Calculated properties

Within LAK on r2SCAN geometries, an O atom (neighbours Ga at 1.85 Å (which has 4 O), Ga at 1.90 Å (3 O), Ga at 1.93 Å (4 O); 2.2 Å from the defect) at an O vacancy (charge 0; the missing O was bonded to 4 Ga; nearest metals Ga at 1.8 Å, Ga at 2.1 Å, Ga at 2.3 Å, Ga at 2.3 Å and Ga at 3.2 Å) in amorphous indium-gallium oxide (1:2 In:Ga) (remark: such values missed their lab check; a learned potential made the glass) is found to have a C_Q(¹⁷O) of 5.48 MHz and an asymmetry parameter of the nuclear quadrupole interaction of 0.47.

an isolated pair of neutral Br and Ta atoms (lowest electronic state found, head-on collision, by centre-of-mass energy) was studied in scalar-relativistic Hartree-Fock (remark: not checked against measurements), where its classical turning point at 300 eV equals 0.919 Å, its classical turning point at 1000 eV equals 0.677 Å and its classical turning point at 3000 eV equals 0.501 Å.

Within r2SCAN+rVV10, a shorted SrRuO₃(001)/BaTiO₃(001)/SrRuO₃(001) MFM stack (tetragonal P4mm ferroelectric, RuO₂ electrode termination) (17 cation planes thick, ending in BaO, cubic perovskite SrRuO3 strained to fit the film, abrupt single-domain model, with Sr in place of all the outermost cations at its top interface) (remark: not checked against measurements; sensitive to spin; such voltages were far off in lab checks, mostly with the wrong sign) is found to have a built-in potential difference at zero D field (electron SBH, top minus bottom) of 0.05 V.

A Ga atom (bonded to 4 O at 1.81 to 1.84 Å) in amorphous In-Ga-Zn oxide (In:Ga:Zn = 1:1:4) (defect-free, quenched sample 2) was studied in LAK on r2SCAN geometries (remark: such values missed their lab check; a learned potential made the glass), where its ⁷¹Ga quadrupolar coupling constant C_Q equals -11.4 MHz.

Within ωB97M-V//ωB97X-D3(BJ), the gas-phase dissociation ZrCl3(dmp)⁺ → ZrCl2(dmp) + Cl⁺ (dmp: 3-dimethylaminopropyl) (remark: not checked against measurements) is found to have a dissociation energy D_0 of 9.91 eV.

the reaction Cu(acac)2* → Cu(acac)* + acac* on Al-terminated θ-CuAl2(001) precovered with 15.9 Al per nm² (1.83 nm² cell, acac: acetylacetonate) was studied in RPBE//rev-vdW-DF2 (remark: a bond is so stretched that an adsorbate may be little more than its pieces; an adsorbed state may be short-lived; it may split as it lands; the saddle is mainly another motion than the bond's breaking), where its activation energy from the adsorbed reactant equals 0.02 eV.

Within r2SCAN, an O atom (bonded to 1 In and 2 Zn; to 1 In and 3 Zn without the defect; 2.95 Å from the defect) at an O vacancy (charge 0; the missing O was bonded to 2 In and 1 Ga; nearest metals In at 2.0 Å, In at 2.4 Å, Ga at 2.6 Å, Zn at 3.1 Å and In at 3.8 Å) in non-crystalline In–Ga–Zn oxide with [In]:[Ga]:[Zn] = 1:1:2 (remark: not checked against measurements; a learned potential made the glass; with the core hole its sign may differ) is found to have an initial-state O 1s core-level binding energy shift relative to the O average in the defect-free film of -0.22 eV and an initial-state O 1s core-level shift (CLS) from the same atom's binding energy in the pristine structure of -0.52 eV.

Within RPBE//rev-vdW-DF2, the surface reaction Al(CH₃)_ad → Al_ad + CH₃_ad on Ru(10-15) (remark: this method puts whole depositions too far uphill) is found to have a reaction energy relative to isolated adsorbed species, without coadsorbate interactions of -0.11 eV.

Ti-site Mg in TiAl₃ (I4/mmm) was studied in RPBE on r2SCAN geometries (remark: not checked against measurements), where its Mg impurity formation energy, referenced to bulk Mg and bulk Ti equals 1.98 eV.

The reaction MoO2Cl2 → MoO2Cl* + Cl* at a full inhibitor layer of hexanethiol (bound by HexSH → C6H13S* + ½ H2; 5.6 per nm²) on bare TiN(100) (1.78 nm² cell, gas at 10 Pa) was studied in transition-state theory on optB88-vdW//r2SCAN+rVV10 (remark: not checked against measurements; from a constrained structure, not a true saddle; its electronic state is in doubt; other bonds change too; the inhibitors move aside, over an unknown barrier; the top may be a constrained point on the way into the layer; with estimated vibrations), where its log10(net TOF / s⁻¹) at 250 °C, without competing reactions equals -18.2, its log10(net TOF / s⁻¹) at 400 °C, without competing reactions equals -14.2 and its log10(net TOF / s⁻¹) at 550 °C, without competing reactions equals -11.7.

Within r2SCAN, β-V₂H (C2/m) (r2SCAN cell and atomic positions, with c > a > b) (remark: the lattice has imaginary phonons at 295 K in one or more functionals) is found to have a ratio λ/⟨σ⟩ of mean free path to direction-averaged conductivity (constant λ) of 6.94 ×10⁻¹⁶ Ω m².

gaseous Mo(CH2CHCH2)(SiH3)2Cp(CO) was studied in ωB97X-D3(BJ), where its dipole moment equals 4.83 D.

Within HSE06 ΔSCF on r2SCAN geometries, As on the Ga site in CuAu-I ordered InGaAs₂ (In and Ga in alternate (001) planes (the real alloy is mostly random), charge +2, atom: In with 4 As at 2.61 to 2.68 Å, 4.2 Å from the defect) (remark: such values missed their lab check, which had only other elements; one k-point can split like atoms by about 0.3 eV) is found to have a ΔBE(In 3d) vs. defect-free bulk of 0.49 eV.

Within HSE06 on r2SCAN geometries, an In atom (bonded to 4 O; to 6 O without the defect; 2.60 Å from the defect) at an O vacancy (charge 0; the missing O was bonded to 4 In; nearest metals In at 1.5 Å, In at 2.1 Å, In at 2.2 Å, In at 2.6 Å and Zn at 3.7 Å) in non-crystalline In–Ga–Zn oxide with [In]:[Ga]:[Zn] = 5:1:6 (remark: such values missed their lab check, which had only other elements; a learned potential made the glass) is found to have a ¹¹⁵In NMR quadrupolar coupling parameter C_Q of 413 MHz.

wurtzite AlN with Ca on 4.17% of the cation sites and Ti on 4.17% of the cation sites (stress-free, one quasi-random Al44Ca2Ti2N48 cell) was studied in r2SCAN (remark: the same calculation in r2SCAN+rVV10 missed its lab check), where its thickness coupling coefficient kt² equals 7.6 %.

Within B2GP-PLYP-D3(BJ)//ωB97X-D3(BJ), the gas-phase dissociative ionization e⁻ + Ru(Me-amd) → Ru + Me-amd⁺ (rearranged) + 2 e⁻ (Me-amd: N,N'-dimethylacetamidinato) (remark: not checked against measurements; a ground state's spin is unsure; an atom's spin-orbit lowering may be too small) is found to have a 0 K thermochemical threshold energy of 11.06 eV.

the gas-phase reaction Cu(nacnac)(CNMe) → Cu(nacnac) + CNMe (CNMe: methyl isocyanide, nacnac: N,N'-dimethyl-2,4-pentanediiminato) was studied in a collision-limit estimate on CCSD(T)//PBE0-D3(BJ) (remark: not checked against measurements), where its log10 k∞ (s⁻¹), upper bound, 200 °C equals 1.8, its log10 k∞ (s⁻¹), upper bound, 300 °C equals 4.5 and its log10 k∞ (s⁻¹), upper bound, 400 °C equals 6.4.

an isolated Ir⁰–Ir⁰ atom pair (lowest state found, impact parameter b = 0, vs. Ecm) was studied in scalar-relativistic r2SCAN (remark: not checked against measurements), where its classical turning point at 1000 eV equals 0.775 Å and its classical turning point at 3000 eV equals 0.587 Å.

Within HSE06, F at an interstitial site in anatase TiO₂ (in the most stable geometry along its diffusion pathway) (remark: a rival form or path lies close; not checked against measurements) is found to have a ΔV_rel (q = +1, EF = EV) of 5.2 Å3 and a trace of the relaxation volume tensor for q = +1, EF at the CBM of 5.0 Å3.

Within r2SCAN-D4//ωB97X-D3(BJ), the gas-phase dissociative electron attachment e⁻ + GaH2(OSiMe3) → GaH2⁻ + OSiMe3 (remark: not checked against measurements) is found to have a 0 K thermochemical threshold energy of 3.45 eV.

the gas-phase reaction BrF3 → BrF2 + F was studied in a collision-limit estimate on ωB97M(2)//PBE0-D3(BJ) (remark: not checked against measurements), where its log10 k∞ (s⁻¹), upper bound, 200 °C equals -8.4, its log10 k∞ (s⁻¹), upper bound, 300 °C equals -3.9 and its log10 k∞ (s⁻¹), upper bound, 400 °C equals -0.8.

Within r2SCAN, an O atom (neighbours Ga at 1.81 Å (which has 4 O), Zn at 1.95 Å (4 O), In at 2.12 Å (4 O); 4.93 Å from the defect) at an O vacancy holding one H (charge 0; as H on metal; the missing O was bonded to 1 In, 1 Ga and 1 Zn; nearest metals Zn at 1.8 Å, In at 2.4 Å, Ga at 2.8 Å, In at 3.2 Å and Zn at 3.4 Å) in a-InGaZnO₄ at a low density of 5.53 g/cm³ (remark: a learned potential made the glass; it may ionize in a larger cell; this form is never the stable one in HSE06) is found to have a site-projected s spin magnetisation (PAW sphere) of 0.010 electrons and a p-electron spin moment of the atom within its PAW sphere of 0.071 electrons.

polar o-phase Hf₀.₅Zr₀.₅O₂ (Pca2_1) doped with La on 6.25% of cation sites, with 1.56% of the O sites vacant for charge compensation and a further 3.12% vacant uncompensated (σ = 0, single SQS configuration, Hf₁₅Zr₁₅La₂O₆₁) was studied in HSE06 (remark: not checked against measurements), where its lattice parameter a equals 5.281 Å, its lattice constant b equals 5.068 Å and its lattice parameter c equals 5.102 Å.

Within PBEsol, m-phase Hf₀.₅Zr₀.₅O₂ (P21/c) containing germanium at 3.12% and titanium at 3.12% of all cations (σ = 0, single SQS configuration, Hf₁₅Zr₁₅GeTiO₆₄) (remark: not checked against measurements) is found to have a shortest lattice parameter of the pseudocubic cell of 5.097 Å, a pseudocubic lattice parameter bpc, with apc ≤ bpc ≤ cpc of 5.161 Å and a longest pseudocubic axis of 5.290 Å.